crystal	case	method	valence band maximum below the vacuum level [eV]
BaSe4TiZn	(100) film, about 12 Å thick (on the ordered crystal's own axes)	hybrid DFT (HSE06)	6.37